DFT results

Q: What does PET-OMat-S (machine-learned potential) give for AgSbTe [C2/c]?
A: The Hill shear modulus is 11.32 GPa, the Hill-averaged Young's modulus is 28.57 GPa, the ν (Hill average) is 0.262, the longitudinal wave speed c$_{L}$ in a polycrystal is 2.292 km s⁻¹, the polycrystalline transverse sound velocity is 1.302 km s⁻¹ and the θ$_{D}$^el is 139.3 K.

Task: estimate the PET-MAD-S 1.6 (machine-learned potential) result for Cs$_{2}$F$_{6}$Hf [Fm$\bar{3}$m].
Answer: Hill shear modulus 6.90 GPa, Hill-averaged Young's modulus 18.35 GPa, elastic stiffness constant C$_{11}$ 29.60 GPa, elastic stiffness constant C$_{12}$ 12.02 GPa, elastic stiffness constant C$_{44}$ 5.87 GPa and ν (Hill average) 0.329

Q: What does DFT-PBEsol give for Os$_{2}$S$_{5}$ [C2/m]?
A: The Hill shear modulus is 29.79 GPa, the Hill-averaged Young's modulus is 74.71 GPa, the ν (Hill average) is 0.254, the longitudinal wave speed c$_{L}$ in a polycrystal is 3.725 km s⁻¹, the polycrystalline transverse sound velocity is 2.139 km s⁻¹ and the θ$_{D}$^el is 261.9 K.

Q: What does PET-OMAD-S (machine-learned potential) give for Ir3PtAl4 [P4/mmm]?
A: The Hill shear modulus is 79.93 GPa, the Hill-averaged Young's modulus is 212.9 GPa, the elastic stiffness constant C$_{11}$ is 346.4 GPa, the elastic stiffness constant C$_{12}$ is 132.5 GPa, the elastic stiffness constant C$_{13}$ is 188.3 GPa and the elastic stiffness constant C$_{33}$ is 220.5 GPa.

Q: What does PET-OMat-S (machine-learned potential) give for V2CoSi2 [Immm]?
A: The Hill shear modulus is 118.0 GPa, the Hill-averaged Young's modulus is 294.0 GPa, the ν (Hill average) is 0.246, the longitudinal wave speed c$_{L}$ in a polycrystal is 7.830 km s⁻¹, the polycrystalline transverse sound velocity is 4.545 km s⁻¹ and the θ$_{D}$^el is 645.0 K.

Task: estimate the DFT-HSE06 result for BGaTi$_{3}$ [Pm$\bar{3}$m].
Answer: Hill shear modulus 114.0 GPa, Hill-averaged Young's modulus 271.1 GPa, elastic stiffness constant C$_{11}$ 355.3 GPa, elastic stiffness constant C$_{12}$ 40.13 GPa, elastic stiffness constant C$_{44}$ 91.60 GPa and ν (Hill average) 0.189

Task: estimate the PET-MAD-S 1.6 (machine-learned potential) result for Hf$_{2}$Ir [I4/mmm].
Answer: Hill shear modulus 49.59 GPa, Hill-averaged Young's modulus 133.1 GPa, elastic stiffness constant C$_{11}$ 189.2 GPa, elastic stiffness constant C$_{12}$ 151.7 GPa, elastic stiffness constant C$_{13}$ 111.5 GPa and elastic stiffness constant C$_{33}$ 160.4 GPa

Task: estimate the MACE-MPA-0 (machine-learned potential) result for ordered In$_{0.6}$Ga$_{0.2}$Al$_{0.2}$As [Cm].
Answer: Hill shear modulus 24.52 GPa, Hill-averaged Young's modulus 64.44 GPa, ν (Hill average) 0.314, Vickers hardness H$_{V}$ from an empirical formula 3.702 GPa, longitudinal wave speed c$_{L}$ in a polycrystal 4.256 km s⁻¹ and polycrystalline transverse sound velocity 2.216 km s⁻¹

Task: estimate the DFT-r2SCAN result for KTe [Pbam].
Answer: Hill shear modulus 9.59 GPa, Hill-averaged Young's modulus 24.09 GPa, ν (Hill average) 0.256, longitudinal wave speed c$_{L}$ in a polycrystal 2.761 km s⁻¹ and polycrystalline transverse sound velocity 1.581 km s⁻¹

Task: estimate the PET-OMat-S (machine-learned potential) result for AgCuMgSiTe$_{4}$ [I$\bar{4}$].
Answer: Hill shear modulus 17.25 GPa, Hill-averaged Young's modulus 45.67 GPa, elastic stiffness constant C$_{11}$ 58.70 GPa, elastic stiffness constant C$_{12}$ 37.43 GPa, elastic stiffness constant C$_{13}$ 34.69 GPa and elastic stiffness constant C$_{33}$ 57.14 GPa

Q: What does DFT-PBEsol give for KNaTe [F$\bar{4}$3m]?
A: The Hill shear modulus is 6.53 GPa, the Hill-averaged Young's modulus is 17.31 GPa, the elastic stiffness constant C$_{11}$ is 28.21 GPa, the elastic stiffness constant C$_{12}$ is 10.75 GPa and the elastic stiffness constant C$_{44}$ is 5.36 GPa.

Task: estimate the DFT-PBEsol result for ZrNaAsO5 [C2/c].
Answer: Hill shear modulus 37.89 GPa, Hill-averaged Young's modulus 95.41 GPa, ν (Hill average) 0.259, longitudinal wave speed c$_{L}$ in a polycrystal 5.324 km s⁻¹ and polycrystalline transverse sound velocity 3.037 km s⁻¹